Calculated properties

Compound & Space group & Functional & Heat of formation [eV per atom] \\
\hline
La$_{2}$AuZn$_{4}$Ge$_{3}$ & P-4m2, No. 115 & r²SCAN & -0.6 \\
YbNiGa$_{2}$ & Cmcm, No. 63 & r²SCAN & -0.6 \\
Ba$_{2}$VH$_{6}$ & Fm-3m, No. 225 & r²SCAN & -0.6 \\
CaSnSeS & Pmm2, No. 25 & r2SCAN+rVV10 & -1.4 \\
FrBi2F7 & Cmmm & r²SCAN & -2.7 \\
TiFeCoZn & Pmmm, No. 47 & r²SCAN & -0.1 \\
MnCuAu$_{5}$ & P4/mmm, No. 123 & r²SCAN & -0.1 \\
In$_{2}$SnTe$_{2}$ & C2/m, No. 12 & r2SCAN+rVV10 & -0.2 \\
La$_{3}$SbP & Pnma, No. 62 & r2SCAN+rVV10 & -1.4 \\
Ca2NiPd3Ge4 & P-4m2 & r²SCAN & -0.6 \\
K4NaPu3O12 & C2/m & r2SCAN+U & -2.5 \\
Ba4HgI5 & Immm & r2SCAN+rVV10 & -1.6 \\